{"formula": "SbF3", "sg": "Ama2", "xc": "r2SCAN, at 0 K, by one route", "spontaneous polarization [μC/cm2]": 35.4}